Computed values

Compound  Case  Method  Remark  E$_{CBM}$ - E(0/+) [eV]  E$_{CBM}$ - E(-/0) [eV]  E(0/+) - E$_{VBM}$ [eV]  E(-/0) - E$_{VBM}$ [eV]
nitrogen incorporated in place of oxygen in an amorphous InGaZnO$_4$ network quenched at 3 kelvin per picosecond  O position, pre-defect bond distances (Å): 1.85 (Ga), 1.96 (Zn), 2.16 (In), 2.38 (In)  r2SCAN  a learned potential made the glass; not checked against measurements, and a related check on crystals missed; a single hole may be bound too weakly; one site in one model  1.06  1.21  0.37  0.22